First-principles data

Crystal; Case; Functional; Remark; Result
Ru(0001) (clean surface); "reaction Ru(EtCp)2 → C14H17Ru* + H* (by C-H scission; Ru(EtCp)2 = bis(ethylcyclopentadienyl)ruthenium) at a full inhibitor layer of butyl(dimethylamino)dimethylsilane (bound by SiMe2(nBu)(NMe2) → SiC8H20N* + ½ H2; 1.9 per nm²), slab cell with a surface area of 1.57 nm²"; rev-vdW-DF2//r2SCAN+rVV10; "not checked against measurements; the inhibitors move aside, over an unknown barrier"; reaction energy from the separated reactants to the adsorbed products -0.06 eV
bare (100) face of TiN; "reaction [C6H6N]* + TiI4 → I* + [C6H6N]TiI3* at a full inhibitor layer of aniline (bound by aniline → C6H6N* + ½ H2; 4.5 per nm²), slab cell with a surface area of 1.78 nm²"; rev-vdW-DF2//r2SCAN+rVV10; "not checked against measurements; a product has no bond to the surface, and might desorb; other bonds change too"; reaction energy from the separated reactants to the adsorbed products 0.23 eV
native oxide of molybdenum, modeled as amorphous MoO3 with 4.1 OH per nm²; "reaction [C4H9O3P]H* + Hf(NMe2)4 → [C4H9O3P]Hf(NMe2)3* + HNMe2 (Hf(NMe2)4 = tetrakis(dimethylamido)hafnium) at a full inhibitor layer of butylphosphonic acid (bound by BuPO3H2 + OH* → PC4H10O3* + H2O; 3.4 per nm²), slab cell with a surface area of 1.46 nm²"; r2SCAN+rVV10; "not checked against measurements; a chelated product may be lower; may be too low, as electrons probably enter the slab's coarsely sampled conduction band; one patch of a glass that a learned potential made"; "reaction energy from the separated reactants to the adsorbed products -2.78 eV; net reaction energy with reactants and products at infinite separation -1.87 eV"
W(110) (clean surface); "reaction CHO2* + H2 → HCOOH + H* at a full inhibitor layer of HCOOH (bound by HCOOH → CHO2* + ½ H2; 7.4 per nm²), slab cell with a surface area of 1.48 nm²"; optB88-vdW//r2SCAN+rVV10; r2SCAN+rVV10 missed its lab check on layers' densities and losses; "reaction energy from the separated reactants to the adsorbed products 0.84 eV; net reaction energy with reactants and products at infinite separation 1.93 eV; product desorption energy 1.09 eV"
a-HfO2 (6.7 OH/nm²); "reaction HfCl4 → HfCl3* + Cl* at a full inhibitor layer of 1,2-ethanedithiol (bound by ethanedithiol + OH* → C2H5S2* + H2O; 3.3 per nm²), less one molecule per cell,, slab cell with a surface area of 1.19 nm²"; r2SCAN+rVV10; "not checked against measurements; one patch of a glass that a learned potential made; the inhibitors move aside, over an unknown barrier"; reaction energy from the separated reactants to the adsorbed products -1.39 eV
Cu(111) (clean surface); "reaction HfCl4 → HfCl3* + Cl* at a full inhibitor layer of phenol (bound by phenol → C6H5O* + ½ H2; 4.7 per nm²), less one molecule per cell,, slab cell with a surface area of 1.48 nm²"; r2SCAN+rVV10; "not checked against measurements; the inhibitors move aside, over an unknown barrier"; reaction energy from the separated reactants to the adsorbed products -0.47 eV
clean NiSi(010) facet (space group No. 62 in the Pnma setting, shortest lattice vector b); "reaction Ru(EtCp)2 → Ru(EtCp)* + EtCp* (Ru(EtCp)2 = bis(ethylcyclopentadienyl)ruthenium) at a full inhibitor layer of (dimethylamino)trimethylsilane (bound by SiMe3(NMe2) → SiC5H14N* + ½ H2; 0.9 per nm²), slab cell with a surface area of 1.13 nm²"; rev-vdW-DF2//r2SCAN+rVV10; "not checked against measurements; the slab has a lower form"; reaction energy from the separated reactants to the adsorbed products -1.17 eV
wz-CoO(0001) with 5.7 bridging OH nm⁻², as a model of the native oxide on cobalt; reaction O-H* + Mo(NtBu)2(NMe2)2 → O-Mo(NtBu)(NHtBu)(NMe2)2* (Mo(NtBu)2(NMe2)2 = bis(tert-butylimido)bis(dimethylamido)molybdenum), slab cell with a surface area of 1.40 nm²; HSE06-D3(BJ)//r2SCAN+rVV10; not checked against measurements; reaction energy from the separated reactants to the adsorbed products -1.73 eV